## orthorhombic O2PbSn in Pmma
r2SCAN+rVV10 results
a-axis lattice constant: 5.499 Å
unit-cell edge length b: 5.492 Å
c-axis lattice parameter: 4.972 Å
mass density: 7.917 g/cm3
mean NN distance: 2.234 Å
average interlayer distance d: 4.972 Å

## Ti3Co2NiGeSi2 in Pm
PBEsol results
mean atomic volume: 13 Å³/atom